We ran r²SCAN+rVV10 on CsSb4O6Cl in P6/mmm and found that its net magnetic moment is 0.00 μB/atom.